{"formula": "fifth transition state in the aqueous cleavage of the Si-N bond of Si(NH2)3-NHSiH3 (a cluster model of silicon nitride) by OH⁻ with N(CH3)4⁺", "case": "3 further explicit waters, etchant at 1 mol/L, its parts already together, associative path; at this point: Si-N breaks", "xc": "B3LYP-D4/C-PCM", "Si-N distance (bond to the leaving group) [Å]": 2.699, "magnitude of the imaginary frequency [cm-1]": 52}
{"formula": "fourth transition state in the aqueous cleavage of the Si-N bond of Si(NHSiH3)2F-NHSiH3 (a cluster model of silicon nitride) by HF with HCl", "case": "3 further explicit waters, etchant at 1 mol/L, its parts already together, associative path; at this point: H transfer", "xc": "B3LYP-D4/C-PCM", "Si-N distance (bond to the leaving group) [Å]": 1.985, "magnitude of the imaginary frequency [cm-1]": 463}
{"formula": "fifth transition state in the aqueous cleavage of the Si-N bond of Si(NH2)F2-N(SiH3)2 (a cluster model of silicon nitride) by water (helped by H3PO4)", "case": "3 further explicit waters, etchant at 1 mol/L, associative path; at this point: H transfer", "xc": "B3LYP-D4/C-PCM", "Si-N distance (bond to the leaving group) [Å]": 1.809, "magnitude of the imaginary frequency [cm-1]": 986}
{"formula": "first intermediate in the aqueous cleavage of the Si-N bond of Si(SiH3)(NH2)2-NHSiH3 (a cluster model of silicon-rich nitride) by H3PO4", "case": "3 further explicit waters, etchant at 1 mol/L, associative path; at this point: adduct", "xc": "B3LYP-D4/C-PCM", "Si-N distance (bond to the leaving group) [Å]": 1.724, "Si-O distance (new bond) [Å]": 1.673, "angle between the new bond and the bond to the leaving group [degrees]": 122}
{"formula": "first transition state for Si-N bond cleavage in the silicon nitride cluster model Si(NH2)2F-NHSiH3 by HF in water", "case": "4 further explicit waters, etchant at 1 mol/L, associative path; at this point: Si-F forms", "xc": "B3LYP-D4/C-PCM", "Si-N distance (bond to the leaving group) [Å]": 1.687, "magnitude of the imaginary frequency [cm-1]": 88, "Si-F distance (forming bond) [Å]": 2.751, "angle between the forming bond and the bond to the leaving group [degrees]": 73}
{"formula": "first intermediate (INT1) of the Si(CH3)2(NH2)-NHSiH3 + HF2⁻ reaction in water (Si–N bond cleavage, cluster model of SiCN)", "case": "3 further explicit waters, etchant at 1 mol/L, associative path; at this point: adduct", "xc": "B3LYP-D4/C-PCM", "Si-N distance (bond to the leaving group) [Å]": 1.759, "Si-F distance (new bond) [Å]": 1.763, "angle between the new bond and the bond to the leaving group [degrees]": 89}
{"formula": "fourth intermediate in the aqueous cleavage of the Si-N bond of Si(NH2)3-NHSi(OH)3 (a cluster model of silicon nitride) by acid hydrolysis with H3O⁺", "case": "3 further explicit waters, etchant at 1 mol/L, associative path; at this point: adduct", "xc": "B3LYP-D4/C-PCM", "Si-N distance (bond to the leaving group) [Å]": 1.857, "Si-O distance (new bond) [Å]": 1.646, "angle between the new bond and the bond to the leaving group [degrees]": 111}
{"formula": "fifth transition state in the aqueous cleavage of the Si-N bond of Si(NH2)3-NHSi(CH3)3 (a cluster model of SiCN) by acid hydrolysis with H3O⁺", "case": "3 further explicit waters, etchant at 1 mol/L, associative path; at this point: H transfer", "xc": "B3LYP-D4/C-PCM", "Si-N distance (bond to the leaving group) [Å]": 1.859, "magnitude of the imaginary frequency [cm-1]": 1013}
{"formula": "fourth transition state in the aqueous cleavage of the Si-N bond of Si(NH2)3-NHCH3 (a cluster model of SiCN) by HF with H3O⁺", "case": "3 further explicit waters, etchant at 1 mol/L, its parts already together, associative path; at this point: Si-F forms", "xc": "B3LYP-D4/C-PCM", "Si-N distance (bond to the leaving group) [Å]": 1.889, "magnitude of the imaginary frequency [cm-1]": 162, "Si-F distance (forming bond) [Å]": 2.429, "angle between the forming bond and the bond to the leaving group [degrees]": 167}
{"formula": "fifth intermediate in the aqueous cleavage of the Si-N bond of Si(NH2)3-NHSiH3 (a cluster model of silicon nitride) by HF with HCl", "case": "3 further explicit waters, etchant at 1 mol/L, its parts already together, associative path; at this point: adduct", "xc": "B3LYP-D4/C-PCM", "Si-N distance (bond to the leaving group) [Å]": 1.970}
{"formula": "third intermediate in the aqueous cleavage of the Si-N bond of SiF3-N(SiH3)2 (a cluster model of silicon nitride) by water (helped by F⁻)", "case": "3 further explicit waters, etchant at 1 mol/L, associative path; at this point: adduct", "xc": "B3LYP-D4/C-PCM", "Si-N distance (bond to the leaving group) [Å]": 1.843, "Si-O distance (new bond) [Å]": 1.776, "angle between the new bond and the bond to the leaving group [degrees]": 93}
{"formula": "transition state of the gas-phase reaction Ti(N(CH3)2)4 + cyclo[CH2SiH2CH2SiH2] → Ti(CH2SiH2CH2SiH2N(CH3)2)(N(CH3)2)3", "case": "singlet path; second reactant: a molecular model of a carbosilane ring of two Si; surface modeled: a low-k organosilicate", "xc": "ωB97X-D3(BJ)", "remark": "another of the model's groups binds in the highest saddle, which may lie too low", "Si-N distance (forming bond) [Å]": 1.89, "Si-N Mayer bond order (forming bond)": 0.71}